First-principles data

RPBE predicts that a regular Si-O bond near the interface of SiO2 on the polar faces of 4H-SiC (0.1 Å into the amorphous SiO2 from interface 1, the Si face, (0001), of 4H-SiC against SiO2, total charge 0, reaction: Si-O + H2O → Si-OH + H-O) (remark: one path at one site in one model; the bonds that change differ from those named; not checked against measurements) has an energy of the initial state relative to the neutral site alone and H2O in the gas of -1.83 eV and an energy of the final state relative to the neutral site alone and H2O in the gas of 2.96 eV.